First-principles data

With r²SCAN, we obtain for Lu3InO6 (space group Cmc21) a crystal density of 9.40 g/cc, a ΔE vs. competing phases of 79 meV/atom and a cohesive energy (E_coh) of 6.52 eV/atom.
Calculations on H2PTl (space group Cmcm, #63) (no spin) with r²SCAN yield a ΔH_f of 0.09 eV/atom.
Calculations on Pt2Si2Sr (space group P4/nmm, #129) (no spin) with r²SCAN yield a K_0 of 126 GPa.
With diffusion Monte Carlo on cohesion (with LDA's fixed nodes, against r2SCAN+rVV10), we obtain for Ca2ClSb (space group I4_1/amd, #141) a cohesive energy correction ΔE_coh from diffusion quantum Monte Carlo of -0.34 eV/atom.
With r²SCAN, we obtain for AsAt3Ba3 (space group P2_1/m, #11) a cell volume per atom of 49.3 Å3/atom.
Calculations on Li5NiO4 (space group C2/m) with r²SCAN yield a calculated band gap of 0.58 eV.
With r²SCAN, we obtain for Co6Ge6Mg (space group P6/mmm, #191) a crystal density of 8.13 g/cc, a ΔE vs. competing phases of 50 meV/atom, a cohesive energy (E_coh) of 4.18 eV/atom and a density of states at the Fermi energy of 0.33 per eV per atom.
Calculations on SbAsTe3 (space group P1) with HSE06+D3 yield a cell volume per atom of 29.9 Å3/atom.
Calculations on CaLa2Au3Pb3 (space group Imm2) with r²SCAN yield a crystal density of 9.83 g/cc, a ΔE vs. competing phases of 18 meV/atom, a cohesive energy (E_coh) of 3.97 eV/atom and a density of states at the Fermi energy of 0.45 per eV per atom.
With r²SCAN, we obtain for Ag2Na2Te3Zn (space group P6_3mc, #186) a crystal density of 5.58 g/cc and a cohesive energy (E_coh) of 2.60 eV/atom.
Calculations on LiMn2FeO4 (space group I-42m) with r2SCAN+U yield a magnetic moment of 0.62 μB per atom.
Calculations on TlCrS2 (space group R3m) with HSE06+D3 yield a calculated E_g (direct) of 1.93 eV and a crystal density of 6.61 g/cc.